Calculations on Sc2BiSbSe4Te2 [Cm] with LAK yield a calculated band gap of 0.72 eV.
With PET-OMat-S (machine-learned potential), we obtain for As substituting for Si (site 1 of 5) in W3GeSi5 [Cm] (1 in 15) a ΔE_sub of 1.10 eV.